DFT results

[PBEsol+D3(BJ)] Cd5 S4 Se1 (Cm), neutral cadmium vacancy (site 5 of 5), 30-atom simulation cell, with respect to the elemental phases (remark: doubtful: it includes the strain energy of another functional's geometry): formation enthalpy = 3.72 eV
[PET-OMat-S (machine-learned potential)] Ba4 Br1 H1 N2 (R-3m), neutral barium vacancy (3-fold site), 32-atom simulation cell, with respect to the elemental phases: formation enthalpy = 3.39 eV
[rMS-RPBEl] Ga1 Nb1 Zn2 (P4/mmm), neutral antisite gallium on the niobium sublattice, 32-atom simulation cell, with respect to the elemental phases (remark: doubtful: it includes the strain energy of another functional's geometry): formation enthalpy = 2.41 eV
[r2SCAN+SOC] Ba2 Mg1 Sr8 (P4/mmm), neutral barium vacancy, 33-atom simulation cell, with respect to the elemental phases (remark: doubtful: it includes the strain energy of another functional's geometry): formation enthalpy = 1.14 eV
[MACE-MPA-0 (machine-learned potential)] Nb6 Sn6 Sr1 (P6/mmm), neutral tin vacancy (site 1 of 3), 26-atom simulation cell, with respect to the elemental phases: formation enthalpy = 2.97 eV
[DFT-PBEsol] Au8 Ga2 Sb1 (P-1), neutral antisite gallium on the gold sublattice (8-fold site), 33-atom simulation cell, with respect to the elemental phases: formation enthalpy = 0.29 eV
[DFT-r2SCAN] Mo1 Te4 V1 (P-3m1), neutral tellurium vacancy (site 4 of 4), 36-atom simulation cell, with respect to the elemental phases (remark: doubtful: it includes the strain energy of another functional's geometry): formation enthalpy = 1.79 eV
[AM05] Al4 As3 N1 (C2), neutral hydrogen interstitial, 48-atom simulation cell, with respect to the elemental phases (remark: doubtful: it includes the strain energy of another functional's geometry): formation enthalpy = -0.36 eV
[DFT-PBEsol] Ge3 La2 Rh4 Si1 (P-4m2), neutral antisite germanium on the silicon sublattice, 40-atom simulation cell, with respect to the elemental phases: formation enthalpy = 0.29 eV
[DFT-PBEsol] inverse perovskite La3InO, neutral lanthanum vacancy, 40-atom simulation cell, with respect to the elemental phases: formation enthalpy = 1.78 eV
[DFT-PBEsol] TiNi9Sb2 (P4/mmm), neutral Ni vacancy (site 4 of 4), 48-atom cell, from the pure elements: formation enthalpy = 1.39 eV
[r2SCAN+rVV10] Rb2MgFeH6 (P-3m1), neutral H vacancy, 60-atom cell, from the pure elements (remark: doubtful: it includes the strain energy of another functional's geometry): formation enthalpy = 1.62 eV
[AM05] Ba1 Cs2 Sn2 Te4 (C2/m), neutral cesium vacancy, 27-atom simulation cell, with respect to the elemental phases (remark: doubtful: it includes the strain energy of another functional's geometry): formation enthalpy = 2.75 eV
[PET-MAD-S 1.6 (machine-learned potential)] Al1 Mg1 Y2 (P4/mmm), neutral aluminum vacancy, 32-atom simulation cell, with respect to the elemental phases: formation enthalpy = 1.98 eV
[DFT-r2SCAN] Bi2 O1 Sr4 (P2_1/m), neutral bismuth self-interstitial, 28-atom simulation cell, with respect to the elemental phases: formation enthalpy = 0.69 eV
[DFT-PBEsol] As1 Ga1 In2 P2 (Cm), neutral antisite indium on the gallium sublattice (next to 1 As and 3 P), 36-atom simulation cell, with respect to the elemental phases (remark: doubtful: it relaxed to a cell whose proportions differ from the given one's by over 8%): formation enthalpy = 0.24 eV
[DFT-PBEsol] Sc1 Se8 Zr4 (R-3m), neutral zirconium vacancy (site 2 of 2), 26-atom simulation cell, with respect to the elemental phases: formation enthalpy = 4.80 eV
[DFT-PBEsol] Ag7 Au5 (Pmm2), neutral gold self-interstitial, 36-atom supercell, Ag-rich conditions: formation enthalpy = 3.93 eV
[DFT-PBEsol] In5 La9 Ru4 (I4/mmm), neutral ruthenium self-interstitial, 36-atom simulation cell, with respect to the elemental phases: formation enthalpy = 0.80 eV
[MS1] TaSn2Pt2Se10 (P-3m1), neutral Ta-on-Sn antisite, 45-atom cell, from the pure elements (remark: doubtful: it includes the strain energy of another functional's geometry): formation enthalpy = -1.05 eV
[r2SCAN+rVV10] CoI3 (C2/m), neutral I vacancy (site 1 of 2), 32-atom cell, I-rich (remark: doubtful: the reference from which the result counts may be unsound): formation enthalpy = 1.65 eV
[MACE-MPA-0 (machine-learned potential)] Ir1 Sc4 Zn3 (P4/mmm), neutral iridium vacancy, 32-atom simulation cell, with respect to the elemental phases: formation enthalpy = 2.85 eV
[DFT (LDA)] F6 Ga1 Nb1 (P312), neutral gallium self-interstitial, 24-atom simulation cell, with respect to the elemental phases (remark: doubtful: it includes the strain energy of another functional's geometry): formation enthalpy = 0.80 eV
[DFT-PBEsol] Al1 Ba1 O8 P2 (P-3m1), neutral phosphorus vacancy, 36-atom simulation cell, with respect to the elemental phases (remark: doubtful: the cell isn't fully relaxed): formation enthalpy = 14.19 eV